First-principles data

With HSE06 on r2SCAN geometries, we obtain for an O atom (bonded to 1 In and 3 Zn; 3.71 Å from the defect) at interstitial H (charge +1; as a hydroxyl; nearest metals Ga at 2.3 Å, Ga at 2.4 Å, Zn at 2.6 Å, Zn at 2.6 Å and Ga at 2.9 Å) in InGaZnO4 with an amorphous structure (remark: such values missed their lab check; a learned potential made the glass) a ¹⁷O quadrupole coupling C_Q (eQV_zz/h) of 2.87 MHz.